DFT results

[r2SCAN+rVV10] Cs3AsTe4 (230) surface (space group Pnma): surface energy = 0.26 J/m2
[r²SCAN] Ca2SnO4 (space group Pbam), (101) surface: surface energy = 1.17 J/m2
[r²SCAN] Ba3IrO6 (11-1) surface (space group C2/m): surface energy = 0.78 J/m2
[r2SCAN+rVV10] ordered CuMg2.5Cd1.5I9 (02-21) surface (space group P321) (remark: perhaps lowered by a distortion): surface energy = 0.17 J/m2
[r2SCAN+D4] GaSiSe (0001) surface (space group R-3m): surface energy = 0.12 J/m2
[r2SCAN+rVV10] ordered MnTe0.5S0.5 (001) surface (space group Pmn21): surface energy = 0.41 J/m2
[r2SCAN+rVV10] MgAuGa (10-11) surface (space group P-62m): surface energy = 1.04 J/m2
[r²SCAN] Ta2MnB2 (211) surface (space group P4/mbm): surface energy = 3.26 J/m2